Simulation summary

monoclinic U$_2$SbAsSe$_2$ (P2$_1$/m), (010) surface, t$_{film}$ = 4.0 Å
functional: DFT-LDA
electronic density of states near the Fermi level (within about 0.2 eV): 2.758 states/eV per atom
near-E$_F$ spin polarization: 99.73 %
largest atomic spin magnetic moment: 2.243 Bohr magnetons

hexagonal Mg$_6$MnGa$_2$ (P-62m), (10-10) surface, t$_{film}$ = 20.8 Å
functional: DFT-LDA
remark: not the ground state
electronic density of states near the Fermi level (within about 0.2 eV): 0.679 states/eV per atom
near-E$_F$ spin polarization: -44.76 %
largest atomic spin magnetic moment: 3.408 Bohr magnetons

rhombohedral La$_4$Ga$_2$Al (R-3m), (10-11) surface, t$_{film}$ = 13.3 Å
functional: DFT (PBEsol)
electronic density of states near the Fermi level (within about 0.2 eV): 0.842 states/eV per atom

RhNiCuGa, (110) film, about 8 Å thick
functional: HSE06 hybrid DFT
remark: doubtful
electronic density of states near the Fermi level (within about 0.2 eV): 0.365 states/eV per atom

orthorhombic Ta$_5$Mo (Cmmm), (010) surface, t$_{film}$ = 13.8 Å
functional: N12
electronic density of states near the Fermi level (within about 0.2 eV): 1.226 states/eV per atom

trigonal La$_2$Pt$_6$Zn (P-3m1), (0001) surface, t$_{film}$ = 18.2 Å
functional: vdW-DF-cx
electronic density of states near the Fermi level (within about 0.2 eV): 0.298 states/eV per atom

Mg2Co3Ga, (10-10) film, about 8 Å thick (on the ordered crystal's own axes), with Cu for the outermost Co
functional: r2SCAN meta-GGA
electronic density of states near the Fermi level (within about 0.2 eV): 0.544 states/eV per atom
near-E$_F$ spin polarization: -25.01 %
largest atomic spin magnetic moment: 1.708 Bohr magnetons

tetragonal Mn$_2$Ga$_5$ (P4/mbm), (100) surface, t$_{film}$ = 8.7 Å
functional: HISS
electronic density of states near the Fermi level (within about 0.2 eV): 0.325 states/eV per atom
near-E$_F$ spin polarization: -20.91 %
largest atomic spin magnetic moment: 4.194 Bohr magnetons

Mg3Ir2RhGa3 (P-62m)
functional: MS1
remark: doubtful
electronic density of states near the Fermi level (within about 0.2 eV): 0.369 states/eV per atom

orthorhombic Ca$_3$FeN$_3$ (Cmcm), (001) surface, t$_{film}$ = 7.4 Å
functional: DFT (PBEsol)
electronic density of states near the Fermi level (within about 0.2 eV): 0.315 states/eV per atom
near-E$_F$ spin polarization: 17.96 %
largest atomic spin magnetic moment: 1.886 Bohr magnetons

rhombohedral NiCu$_3$Al$_3$ (R3m)
functional: DFT (PBEsol)
electronic density of states near the Fermi level (within about 0.2 eV): 0.338 states/eV per atom
Hill shear modulus: 56.01 GPa
Young's modulus E in the Hill approximation: 147.8 GPa
c$_{11}$: 205.6 GPa
c$_{12}$: 106.8 GPa
c$_{13}$: 78.28 GPa

trigonal Pd$_2$In$_3$ (P-3m1), (11-20) surface, t$_{film}$ = 6.8 Å
functional: r2SCAN meta-GGA
remark: doubtful
electronic density of states near the Fermi level (within about 0.2 eV): 0.391 states/eV per atom